DFT results

dissociation of adsorbed RhO(CH2CHCHCH2) into adsorbed Rh(CH2CHCHCH2) and O on Rh(211) by RPBE//rev-vdW-DF2 -> forward activation barrier from the adsorbed reactant 0.16 eV
bixbyite In2O3 (space group Ia-3), Ni on In's site, on the In site with 6 O neighbours at a mean 2.18 Å, net spin 1 μB at charge 0 and 2 μB at charge -1 by HSE06 (remark: such barriers missed their lab check, and real ones can be far lower) -> height of the crossing point above the initial-state minimum in the configuration coordinate diagram, electron capture at q = 0 0.00 eV, Marcus barrier height for electron trapping at the defect with charge 0 0.00 eV